Bi2 F8 Hg1 in C2/m / r²SCAN / lowest ω_opt(Γ) (< 0 if imaginary): 50.93 cm-1